revPBE0 gives SrB2PtO6 in R-3 (8 GPa) a calculated band gap E_g of 4.9 eV.
r²SCAN gives A15 V3Sn (biaxially strained by +1% in the (001) plane, cell otherwise fixed) (remark: without LO-TO splitting) a top zone-centre optical mode of 256 cm-1.
LDA gives NbW in Fd-3m (-3% uniaxial deformation along [001]) a mean atomic volume of 16 A^3/atom.
LDA gives SrCO3 in R3m (remark: doubtful: it includes the strain energy of another functional's geometry) a heat of formation of -2.6 eV atom⁻¹. Measurements on SrCO3 (strontianite, Pnma) find a formation enthalpy of -291.9 kcal/mol (298 K).
SCAN+rVV10 gives Nb3Ru in Immm a mean atomic volume of 17 A^3/atom.
r²SCAN predicts that SrMgAl in P4/nmm has a DOS near E_F (about ±0.2 eV) of 0.619 states/eV per atom, a ħω_p (directional average) of 3.884 eV, an ab-plane unscreened plasma frequency of 4.564 eV, a c-axis Drude plasma frequency of 1.895 eV, a direction-averaged resistivity scaling figure of merit (ρ_0λ) of 18.59 10⁻¹⁶ Ω m² and a ρλ figure of merit for basal-plane transport of 13.52 10⁻¹⁶ Ω m².
r²SCAN predicts that SrSiAsP in I2_12_12_1 (remark: doubtful) has a CBM effective mass of 0.40 mₑ.
SevenNet-l3i5 (machine-learned potential) gives CdZn4Se4Te in R3m (biaxially strained by +1.6% in the (11-20) plane, cell otherwise fixed) (remark: without LO-TO splitting) a top zone-centre optical mode of 199 cm-1.